Compound, Symmetry, Method, 5p orbital population per Ba atom (occupied states), Occupied Ba 5p band center relative to the valence band maximum [eV], 5d orbital population per W atom (occupied states), Occupied W 5d band center relative to the valence band maximum [eV], 2p orbital population per O atom (occupied states), Occupied O 2p band center relative to the valence band maximum [eV]
rhombohedral Ba₂O₆SrW, "R-3, no. 148", DFT-r2SCAN, 5.9, -10.69, 3.0, -3.65, 5.1, -1.62